Calculated properties

Task: estimate the ωB97X-D3(BJ) result for the first-order saddle point along the gas-phase oxidative-addition pathway from CuCl + GeH₄ to CuH(GeH₃)Cl (triplet pathway).
Answer: breaking Ge–H bond length 2.12 angstrom, MBO of the breaking Ge–H bond 0.15, r_Cu–Ge (forming bond) 3.03 angstrom, MBO(Cu···Ge) for the bond being formed 0.26, r_Cu–H (forming bond) 1.52 angstrom and MBO(Cu···H) for the bond being formed 0.82